First-principles data

RPBE gives the (11-20) surface of NiFe (space group P-6m2) (6.2 Å film) a theoretical E_gap of 0.00 eV.
WC gives CdScInSe4 (space group P222, no. 16) (remark: doubtful: it includes the strain energy of another functional's geometry) an enthalpy of mixing ΔH_mix from the P-42m end members CdIn2Se4 and CdSc2Se4 of 14.28 meV atom⁻¹.
r2SCAN predicts that the (110) surface of zinc-blende GaP (space group F-43m) (13.5 Å film) (remark: doubtful: it includes the strain energy of another functional's geometry) has a surface energy of 0.91 J m⁻². In experiments on the (110) surface of GaP (F-43m), the surface energy is 1.9 J/m² (zinc-blende, (110) face).
PBEsol predicts that the (100) face of SnGeO4 (space group P-421m, no. 113) (d_slab = 9.2 Å) has an avg. NN distance r_NN of 1.898 Å, a distance between the top and bottom atomic planes of the slab of 9.028 Å and a shortest interatomic distance of 1.808 Å.
PBEsol gives the (001) surface of ScTaO4 (space group C2/m) (13.0 Å film) an avg. NN distance r_NN of 1.930 Å, a distance between the top and bottom atomic planes of the slab of 11.36 Å and a shortest interatomic distance of 1.816 Å.
PET-MAD-S 1.6 (machine-learned potential) predicts that Al_{Si} (next to 1 Mo, 5 Pt and 2 Si) in MoPt2Si3 (space group Pmc21, no. 26) (sublattice concentration 1/12) has an energy of substitution of -0.47 eV.
LDA gives Mn3S2Se (space group Immm) a magnetization M of 1.85 μB/atom.
PET-MAD-S 1.6 (machine-learned potential) predicts that neutral Ga_{In} in KIn2Ga2 (space group I4/mmm, no. 139) (25-atom supercell, referenced to the pure elements) has a ΔE_f of 0.18 eV.
PBE+D3(BJ) predicts that a two-dimensional structure of ZrSeTe (space group P3m1, no. 156) (5-layer) has an avg. NN distance r_NN of 2.751 Å, a thickness between the outermost atoms of 28.85 Å and an avg. interlayer spacing of 6.354 Å.
PBE0@PBE gives the (110) face of ZnTe (space group F-43m, no. 216) (d_slab = 13.1 Å) a theoretical smallest valence-to-conduction band gap at the same k-point of 3.058 eV. Experiment gives bulk ZnTe (F-43m) a band gap of 2.26 eV (bulk).
HSE06@PBE gives the (100) face of Te8S (space group C2, no. 5) (d_slab = 11.0 Å) (remark: doubtful: the k-points may have missed a band edge, or a crossing of bands) a theoretical smallest valence-to-conduction band gap at the same k-point of 1.326 eV.
PW91 predicts that Ti2SiGe (space group C2/m, no. 12) has a mean density of states in a window of roughly ±0.2 eV centred on E_F of 0.529 states/eV per atom and an avg. Fermi velocity v_F of 3.398 10⁵ m/s.